DFT results

When a recoiling Si atom in SiO2 (α-quartz structure, bonded to 4 O, 180-atom cell at 0 K, kicked about 3° off [10-10], 50° from pointing at a bonded neighbour, on a line that passes 1.0 Å from the O atom 4.0 Å ahead) is calculated with r²SCAN molecular dynamics (remark: this method missed its lab check in oxides; from the kinematics of one head-on collision with a free atom), the threshold H ion energy for any lasting displacement damage is 256 eV, the threshold He ion energy for any lasting displacement damage is 78.3 eV, the threshold B ion energy for any lasting displacement damage is 42.6 eV, the threshold F ion energy for any lasting displacement damage is 35.5 eV, the threshold Ar ion energy for any lasting displacement damage is 35.3 eV and the threshold As ion energy for any lasting displacement damage is 43.1 eV.